| formula | symmetry | functional | result |
|---|---|---|---|
| ordered SrIrZn1.5Cd0.5 | Pm, monoclinic | r2SCAN meta-GGA | avg. distance from Zn to its 6 NNs 2.642 angstrom; avg. distance from Cd to its 6 NNs 2.702 angstrom |
| V4Ni5ZnO16 | C2/m, monoclinic | HSE06 hybrid DFT | avg. distance from Zn to its 6 NNs 2.096 angstrom; avg. distance from Ni to its 6 NNs 2.067 angstrom |